Simulation summary

FeRh4La2As3 (space group #115)
functional: MACE-MPA-0 (machine-learned potential)
G_Hill: 41.57 GPa
Young's modulus (Voigt–Reuss–Hill average): 112.7 GPa
single-crystal elastic constant C11: 187.7 GPa
single-crystal elastic constant C12: 86.85 GPa
single-crystal elastic constant C13: 111.5 GPa
single-crystal elastic constant C33: 180.9 GPa

Rb4KNaLi2Te4 (space group I-42m)
functional: PBEsol
G_Hill: 7.54 GPa
Young's modulus (Voigt–Reuss–Hill average): 19.72 GPa
single-crystal elastic constant C11: 29.65 GPa
single-crystal elastic constant C12: 8.19 GPa
single-crystal elastic constant C13: 13.32 GPa

palladium diphosphide (PdP2) (space group #205)
functional: PET-OMat-S (machine-learned potential)
G_Hill: 78.88 GPa
Young's modulus (Voigt–Reuss–Hill average): 199.2 GPa
single-crystal elastic constant C11: 289.9 GPa
single-crystal elastic constant C12: 64.48 GPa
single-crystal elastic constant C44: 61.91 GPa
Poisson's ratio (Hill): 0.262

Al6RhNiW4 (space group #164)
functional: PET-OMat-S (machine-learned potential)
G_Hill: 95.31 GPa
Young's modulus (Voigt–Reuss–Hill average): 243.0 GPa
single-crystal elastic constant C11: 309.9 GPa
single-crystal elastic constant C12: 90.80 GPa
single-crystal elastic constant C13: 106.9 GPa
single-crystal elastic constant C33: 406.1 GPa